Simulation summary

Within PBE0, monoclinic F4H2Hg in No. 12 (under an applied pressure of 6 GPa) is found to have a calculated band gap of 5.08 eV.
Within HISS, tetragonal Pb4SSe2Te in No. 123 is found to have a calculated smallest direct gap of 0.629 eV.
Within PET-MAD-S 1.6 (machine-learned potential), RbCd5 in P6/mmm (remark: without LO-TO splitting) is found to have a highest zone-center phonon of 143 cm⁻¹.
Within HSE03+SOC, rhombohedral GeSbSe3 in No. 160 is found to have a density of states within about 0.2 eV of the Fermi level of 0.634 states/eV per atom.
Within PBEsol, rhombohedral STeZn2 in No. 160 is found to have a volume of 23.4 Å³ per atom.
Within AM05, rhombohedral Al2GaO6Sc in No. 160 is found to have a hole mass (harmonic mean over directions) of 0.901 m_e.
Ba4MgTe5 in R-3m was studied in r2SCAN, where its volume equals 40.1 Å³ per atom.
trigonal BaLaNi2P2 in No. 164 (with the lattice vectors of BaLaNi2As2) was studied in LDA (VWN), where its density of states within about 0.2 eV of the Fermi level equals 0.488 states/eV per atom.
Within PET-MAD-S 1.6 (machine-learned potential), monoclinic AlGaMgSe2Te2 in No. 5 is found to have a formation energy of -0.85 eV per atom.
Within LDA, trigonal Al2AsGaP2 in No. 156 (uniaxial ε_[11-20] = +2%, ε⊥ = 0) is found to have a calculated band gap of 1.24 eV.
Within HSE06, hexagonal P4Si3 in No. 176 is found to have a calculated smallest direct gap of 0.563 eV.
Within HSE06, CsZn2BO3Cl2 in R32 (-1.5% biaxial strain in the (0001) plane, other dimensions held) is found to have a calculated smallest direct gap of 6.013 eV, an energy relative to the unstrained cell of 4.171 meV/atom and a mean in-plane stress, positive in tension of -1.948 GPa.